amorphous In-Ga-Zn oxide (In:Ga:Zn = 3:2:1), O atom (bonded to 1 In and 3 Zn at 1.95 to 2.25 Å), defect-free, quenched sample 7 / HSE06 on r2SCAN geometries (remark: such values missed their lab check; a learned potential made the glass; the sign means little, as η is near 1) / quadrupole coupling C_Q of ¹⁷O: -2.08 MHz
ordered Mg₀.₅Zn₀.₅O in Pmc2₁, Er_Mg, alloy with ordered site occupancies / r2SCAN with HSE06 band edges + a hydrogenic model with r2SCAN's band mass (remark: the host's gap may be too narrow; this method missed its lab check; 4f levels left out) / transition level above valence band (+1/0): 3.78 eV / transition level below conduction band (+1/0): 0.08 eV
bare Al(111), ordered monolayer of the thiol C4H10S (R-SH → RS* + ½ H2, R = butyl), 3.63 molecules per nm², 1 per cell / r2SCAN+rVV10 on rev-vdW-DF2 geometries (remark: not checked against measurements; a thicker slab binds a little more weakly) / reaction energy per molecule (from the uncoated surface and the gas, negative if favourable): -1.48 eV
SiGe (F-43m) with V on 6.25% of the Ge sites (1.5×10²¹ cm⁻³), ordered alloy, periodic array of neutral dopants, at the undoped r2SCAN lattice, no spin-orbit coupling / HSE06 on r2SCAN geometries (remark: not checked against measurements; its carriers are neither clearly free nor bound) / energy of the conduction valley at L relative to the band edge (undoped host): 0.426 eV
a-InGaZnO (In:Ga:Zn = 3:1:1), In atom (bonded to 6 O at 2.03 to 2.64 Å), non-defective cell, melt-quench realization 7 / HSE06 on r2SCAN geometries (remark: such values missed their lab check, which had only other elements; a learned potential made the glass) / quadrupole coupling C_Q of ¹¹⁵In: 215 MHz
zinc-blende GaP, V_P, spin magnetic moments of 1 and 0 μB in charge states -2 and -3, respectively / r²SCAN (remark: one charge is never the lowest (negative U); the same atoms are lower as another defect; the carrier changes its orbital on the way; from an extrapolated curve; such barriers missed their lab check, and real ones can be far lower) / classical capture barrier from the configuration-coordinate curves (hole capture at charge -3): 2.21 eV
ScN in Fm3̄m, sheared along [112̄] on (111), cell otherwise free to relax / r²SCAN (remark: past the first instability in r2SCAN) / distance between the Sc-N neighbours that the load stretches most (at 52.5% shear strain): 2.789 Å
BaO in the rock-salt structure with Mg occupying 2 of the 16 Ba sites in the cell, one quasirandom supercell, relaxed to zero stress, Cm, pseudocubic axes chosen so that a ≤ b ≤ c / GGA-PBEsol (remark: the same calculation in PBEsol on the r2SCAN+rVV10 structure missed its lab check) / optical permittivity along a: 4.21 / optical permittivity along b: 4.21 / optical permittivity along c: 4.22
8-formula-unit perovskite SrZrO₃ cell containing 2 Ta in place of Zr and 1 vacant Sr site, most stable configuration found, fully relaxed, P1 symmetry, pseudocubic a ≤ b ≤ c, clamped single-domain values at 0 K / GGA-PBEsol (remark: the same calculation in r2SCAN+rVV10 missed its lab check; the cell is polar, so this may be a frozen ferroelectric's response) / mean static permittivity: 45.8 / static permittivity along a: 46.9 / static permittivity along b: 47.6 / static permittivity along c: 42.8
TiBr₄ adsorbed on H-terminated Si(111), with one H on each top Si atom, molecularly adsorbed at 0.87 per nm² / rev-vdW-DF2//r2SCAN+rVV10 (remark: not checked against measurements) / adsorption energy (negative if bound): -0.36 eV
a-InGaZnO (In:Ga:Zn = 4:1:1), In atom (neighbours O at 2.12, 2.15, 2.17, 2.26 and 2.30 Å; nearest metal Ga at 3.23 Å; 1.9 Å from the defect) at an O vacancy with one H 2.0 Å away (charge 0; as H on metal; the missing O was bonded to 3 In and 1 Zn; the metals nearest to the vacant site are In at 1.9 Å, Ga at 1.9 Å, In at 2.5 Å, In at 3.0 Å and Zn at 3.0 Å) / HSE06 on r2SCAN geometries (remark: not checked against measurements; a learned potential made the glass; the structure isn't a minimum in HSE06; it may ionize in a larger cell; this method's Ga and In couplings were 30 to 70% too small in two measured radicals; the isotropic part lacks core polarization; this form is never the stable one in HSE06) / isotropic ¹¹⁵In hyperfine coupling: 1320 MHz / principal ¹¹⁵In hyperfine value (smallest in size): 1265 MHz / principal ¹¹⁵In hyperfine value (middle in size): 1270 MHz / principal ¹¹⁵In hyperfine value (largest in size): 1426 MHz
CF₂ on H-covered Co(0001) (θ_H = 1 ML, fcc hollows), coverage 1.19 per nm², reacted: CHF2 (with H from the surface, on Co) / r2SCAN+rVV10 (remark: not checked against measurements; other products may be lower) / reactive adsorption energy from the gas (negative if exothermic): -1.77 eV
amorphous GaZnO_x (Ga/Zn = 5/1), Ga atom (bonded to 4 O; 3.26 Å from the defect) at an O vacancy holding two H (charge 0; as two H on metals; the missing O was bonded to 3 Ga; nearest metals Ga at 1.7 Å, Ga at 1.9 Å, Ga at 2.0 Å, Ga at 3.2 Å and Zn at 3.2 Å) / HSE06 on r2SCAN geometries (remark: such values missed their lab check; a learned potential made the glass; includes a lasting rearrangement of the glass; the sign means little, as η is near 1) / quadrupole coupling C_Q of ⁷¹Ga: -22.1 MHz
amorphous Ga₂O₃ (a-Ga₂O₃), Ga atom (bonded to 4 O; 2.43 Å from the defect) at interstitial H (charge +1; as a hydroxyl; nearest metals Ga at 2.4 Å, Ga at 2.5 Å, Ga at 3.0 Å, Ga at 3.1 Å and Ga at 3.2 Å) / LAK on r2SCAN geometries (remark: such values missed their lab check; a learned potential made the glass; the sign means little, as η is near 1) / quadrupole coupling C_Q of ⁷¹Ga: -16.9 MHz
ordered In₀.₂₅Al₀.₇₅As in P4̄3m, Moᵢ, alloy with ordered site occupancies / DD-RSH-CAM (remark: a lower state may be missing; less sure for a partly filled d or f shell; a charge may not be stable; this method missed its lab check) / transition level above valence band (+3/+2): 0.10 eV / transition level below conduction band (+3/+2): 2.16 eV
2H-AlN, Cr_Al, charge +2, spin 1/2, about Cs symmetry, nucleus: Al with 4 N at 1.87 to 1.97 Å, 3.16 Å from the atom with the most spin, mean of 2 alike / r2SCAN on HSE06 geometries / quadrupole coupling eQVzz/h of ²⁷Al: 7.59 MHz / net spin on the atom (in its Voronoi cell): 0.006 electrons
ZrO₂, tetragonal, S.G. P42/nmc, cation sites 6.25% Si and 6.25% Ce, zero pressure, one Zr₂₈Si₂Ce₂O₆₄ SQS / HSE06 on r2SCAN+rVV10 geometries (remark: not checked against measurements) / calculated band gap (counting any defect levels): 3.94 eV
gaseous Si(iPr)F2, name: difluoro(isopropyl)silicon / binary-encounter-Bethe (BEB) theory on G0W0 levels//ωB97X-D3(BJ) (remark: this method missed its lab check) / peak total electron-impact ionization cross section: 13.4 Å²
α-quartz SiO₂, Al_Si-Sn_Si complex, spin magnetic moments of 0 and 1 μB in charge states -1 and -2, respectively / r²SCAN (remark: the same atoms are lower as another defect; the pair isn't bound at some charges; this method missed its lab check) / transition level above valence band (-1/-2): 6.28 eV / transition level below conduction band (-1/-2): 0.32 eV
niobium adatom on rhodium (111), unreacted with the surface / RPBE (remark: the same calculation in r2SCAN+rVV10 missed its lab check) / binding energy against the free atom (positive if bound): 6.37 eV
amorphous GaZnO_x (Ga/Zn = 1/1), 90 O atoms, non-defective cell, melt-quench realization 6 / r²SCAN (remark: such values missed their lab check; a learned potential made the glass) / mean size of the quadrupole coupling C_Q of ¹⁷O (over all): 4.32 MHz / mean size of the quadrupole coupling C_Q of ¹⁷O (over the 66 bonded to 3 metals): 4.91 MHz / mean size of the quadrupole coupling C_Q of ¹⁷O (over the 24 bonded to 4 metals): 2.72 MHz
sulfur adatom on niobium (110) / r2SCAN+rVV10 / distance to the nearest Nb atom (at the easiest hop's saddle): 2.39 Å / height above the clean surface's outermost atom (at the easiest hop's saddle): 1.78 Å / Bader charge (at the easiest hop's saddle): -1.04 e / magnitude of its Hirshfeld spin moment (at the easiest hop's saddle): 0.00 μB
self-trapped holes (a peroxide at charge +2) in amorphous In-Ga-Zn oxide (In:Ga:Zn = 2:3:1), on atoms within a few Å of an O site at the VBM, initially bonded to Ga (1.86 Å), Zn (1.88 Å) and In (2.06 Å) / HSE (remark: a learned potential made the glass; not checked against measurements, and a related check on crystals missed; a single hole may be bound too weakly; one site in one model; a lower form of another sort isn't counted) / effective correlation energy U: -0.92 eV
freestanding (110)-oriented film of TiO₂ in the α-PbO₂ structure (Pbcn, 4 cation layers thick), 3 adsorbed H₂O per face per 35 Å² surface unit cell, indices based on a 4.5 × 5.5 × 4.9 Å unit cell / r2SCAN+rVV10 (remark: not checked against measurements; some molecules are loosely bound and turn easily; sensitive to the arrangement of H) / mean cation Bader charge in cation layer 1 (counted from the face with the higher vacuum level): 2.36 e / mean cation Bader charge in cation layer 2 (counted from the face with the higher vacuum level): 2.35 e / mean cation Bader charge in cation layer 3 (counted from the face with the higher vacuum level): 2.35 e / mean cation Bader charge in cation layer 4 (counted from the face with the higher vacuum level): 2.35 e